First-principles data

formula	symmetry	theory	rigidity modulus [GPa]	Young's modulus [GPa]
AlWO4	C2/m	r2SCAN+U	153	385